According to GGA-PBE, the (100) surface of theta-Al2O3 (space group C2/m) (5.8 Å film) has a calculated VBM–CBM gap of 4.19 eV. In the lab, bulk Al2O3 (θ, C2/m) shows a band gap of 7.4 eV.